{"formula": "B2 NiSi", "sg": "Pm3̄m, #221", "xc": "DFT (r2SCAN)", "magnetic moment [Bohr magnetons per atom]": 0.00}
{"formula": "orthorhombic AlFe₃Si₂P", "sg": "Pmma, #51", "xc": "DFT (r2SCAN)", "remark": "the magnetic order is undecided", "magnetic moment [Bohr magnetons per atom]": 0.00}